First-principles data

Q: What does hybrid DFT (HSE06) give for Hg3Se2Te [P3m1]?
A: The theoretical VBM–CBM gap is 0.00 eV.